crystal	space group	system	experimental value	functional	remark	result
Ba2TaN3(0 0 1) surface	No. 15	outermost layer N, subsurface Ba, from the bulk band edges	-	r2SCAN meta-GGA	-	IP 3.96 eV
SnS(0 2 1) surface	No. 63	outermost layer Sn, subsurface S, from the bulk band edges	SnS (Pnma): electron affinity = 3.65 eV (single crystal, 300 K, XPS and IPES)	HSE06 hybrid DFT	-	electron affinity χ 3.70 eV
NaY(PO4)F	No. 12	Cl_O, 4i site at (0.24, 0, 0.99)	-	r2SCAN with HSE06 band edges	-	no-phonon line energy for hole trapping by the defect in charge state -1 4.46 eV; reorganization energy for hole capture by the q = -1 defect 1.88 eV; ⟨ħω⟩ (h⁺ capture, initial q = -1) 70 meV; lower-bound Huang-Rhys factor for capture of a hole by the defect with charge -1 26.8; classical hole capture barrier (q = -1) 0.89 eV; peak photon energy emitted if hole capture by the -1 charge state is radiative 2.58 eV
Zn2VN3	No. 36	Vac_V	-	r2SCAN with HSE06 band edges	-	FWHM at 300 K of the luminescence from hole capture by a centre of charge +2 0.55 eV
La8Cu7O19	No. 15	-	-	r2SCAN meta-GGA	-	net magnetic moment μ 0.00 μB/atom
BaCa5Te6	No. 12	Ca_i	-	DD-RSH-CAM	further charges may be stable	charge-state transition level (2+/+) referenced to the VBM 2.54 eV; charge-state transition level (2+/+) under the CBM 0.14 eV; charge-state transition level (+/0) referenced to the VBM 2.65 eV; charge-state transition level (+/0) under the CBM 0.04 eV
KZn2(BO3)Cl2	No. 155	V_O, under the most favorable growth conditions for the defect	-	r2SCAN with HSE06 band edges	further charges may be stable	formation energy in the +2 charge state with the Fermi level at the valence band maximum -2.47 eV; formation energy in the +1 charge state with the Fermi level at the valence band maximum 0.12 eV; formation energy in the 0 charge state with the Fermi level at the valence band maximum 1.97 eV
MgGeP2	No. 122	Al_Ge, under the most favorable growth conditions for the defect	-	r2SCAN with HSE06 band edges	-	formation energy for EF in the middle of the band gap 0.44 eV
BaGeOF4	No. 57	Cl_O	-	r2SCAN with HSE06 band edges	-	charge-state transition level (+/−) referenced to the VBM 4.69 eV; charge-state transition level (+/−) under the CBM 1.59 eV
LaRu2Al2B	P4/mmm	(100) surface, ending in RuAl2 over LaRuB	-	r2SCAN meta-GGA	-	WF 4.52 eV
Sr3Al2As4	No. 15	V_Sr, Wyckoff position 8f (0.12, 0.37, 0.54)	-	r2SCAN+rVV10 with HSE06 band edges	further charges may be stable	charge-state transition level (−/2−) referenced to the VBM 0.17 eV; charge-state transition level (−/2−) under the CBM 1.61 eV
CaNi	No. 194	-	-	r2SCAN+rVV10	-	theoretical electronic band gap of a single layer 0.00 eV
BeBr2(0 1 0) surface	No. 72	outermost layer Br, subsurface Be	-	r2SCAN+rVV10	-	mean in-plane tensile surface stress 0.0 N/m
Y3Au3Sb4	I-43d	Au vacancy, in the growth that favours it most	-	r2SCAN with HSE06 band edges	-	formation energy for EF in the middle of the band gap 0.62 eV
fischesserite (Ag3AuSe2)	-	V_Au, under the most favorable growth conditions for the defect	-	r2SCAN with HSE06 band edges	-	formation energy for EF in the middle of the band gap 0.68 eV
h-BN	-	Al_B-B_N complex	-	HSE06 hybrid DFT	Al_B–B_N(+3) may not be converged	total spin moment for q = +3 1 Bohr magnetons